First-principles data

- amorphous InGaZnO4 of low density (4.75 g/cm³), O atom (neighbours Zn at 1.83 Å (which has 3 O), Zn at 1.94 Å (4 O), In at 2.03 Å (5 O)), defect-free, quenched sample 2, 1 eV broadening, energy scale calibrated to ZnO's measured peak: r2SCAN with a full core hole (remark: not checked against measurements; a learned potential made the glass) absolute height of the 1st of 2 peaks in the oxygen K-edge absorption spectrum 0.77 Mb, X-ray absorption cross-section σ at the 2nd of 2 O K-edge peaks 0.84 Mb